OFR2 predicts that ordered Si₀.₅Sn₀.₅ (R3̄m, No. 166) (-0.5% strain applied along the [0001] axis) has a density of states within about 0.2 eV of the Fermi level of 0.208 states/eV per atom, a mean Fermi velocity of 4.394 10⁵ m/s, an energy relative to the unstrained cell of 0.439 meV/atom and a uniaxial stress, positive in tension of -0.579 GPa.
DFT (PBEsol) predicts that TiMoCu2Ge4 (P4mm) has a density of states within about 0.2 eV of the Fermi level of 0.329 states/eV per atom, a shear modulus (Hill average) of 79.39 GPa, a Young's modulus (Hill average) of 202.4 GPa, an elastic constant C11 of 229.8 GPa, an elastic constant C12 of 131.1 GPa and an elastic constant C13 of 100.4 GPa.
r2SCAN meta-GGA gives CuAu-type IrNb ((110) biaxial strain, ε = -1.6%) a strain normal to the (110) plane of 2.185 %.
DFT (PBEsol) predicts that Zn₂PdAg (P4/mmm, No. 123) (remark: without LO-TO splitting) has a highest zone-center phonon frequency of 206 cm⁻¹.